Simulation summary

Task: estimate the r2SCAN result for Al9Ni3Gd (No. 155).
Answer: mean atoms-in-molecules (AIM) basin volume for Gd 17.4 Å^3, mean atoms-in-molecules (AIM) basin volume for Ni 29.1 Å^3 and mean atoms-in-molecules (AIM) basin volume for Al 11.1 Å^3

Task: estimate the r2SCAN shifted to the HSE06 gap+SOC result for BiIr2Zr2As (No. 6).
Answer: refractive index (589 nm, nearly ⊥ bc plane) 4.64, refractive index for 589 nm light polarised parallel to the b-axis 4.68 and refractive index (589 nm, 5° from c) 4.69

Task: estimate the r2SCAN result for AgHf4Si4 (No. 12).
Answer: N(EF) with SOC 0.34 per eV per atom

Task: estimate the r2SCAN result for SnGa2MgO6 (No. 146).
Answer: K/G 2.14, compressional wave velocity 7.20 km s⁻¹, shear sound velocity 3.86 km s⁻¹, Debye-averaged speed of sound 4.31 km s⁻¹, Debye temp. 588 K and κ_min 1.7 W m-1 K-1